Calculated properties

compound	case	theory	remark	lower bound for the imaginary wavenumber at the transition state [cm^-1]
H-Si(111) surface with each top Si atom singly terminated	etch step (*Si)GeF3 → *SiF + GeF2(g) (GeF2 leaving), 1.15 nm² slab model	r²SCAN+rVV10	so low a frequency is only rough	197
SiO$_{2}$ (amorphous) with 2.1 × 10¹⁴ OSiMe3/cm² and 2.1 × 10¹⁴ OH/cm²	etch step (*O)3Si(OSi(CH3)3) + HF(g) + HF(g) → (*O)2SiF(OSi(CH3)3) + *OH + HF(g) (HF breaking the Si-O back bond, with a second HF as the proton's relay), Si site with initial Si-O bond lengths of 1.60, 1.60, 1.66 and 1.66 Å, cleavage of the 1.66 Å bond, 1.45 nm² surface cell	r²SCAN+rVV10	one patch of a glass that a learned potential made; one site of one small amorphous model; the reference surface relaxed to a lower form	436
H-Ge(110) surface with each top Ge atom singly terminated	etch step (*Ge)(*GeH)2Ge• + BCl3(g) → (*Ge)(*GeH)2GeCl + BCl2(g) (the dangling bond taking Cl from BCl3), 1.36 nm² slab model	r²SCAN+rVV10	so low a frequency is only rough	23
Cl/Si$_{0.5}$Ge$_{0.5}$(100)-(2×1) at a coverage of one Cl on each dimer atom	etch step (*Ge)GeCl3 → *GeCl + GeCl2(g) (GeCl2 leaving; once the site has reacted with 2 HCl), at the Ge (initially Cl 2.15/2.15/2.16 Å, Ge 2.49 Å) where the 2.15 Å and 2.49 Å bonds break, 1.22 nm² cell area	r²SCAN+rVV10	includes the strain of a crowded layer; one random arrangement of the alloy; so low a frequency is only rough	74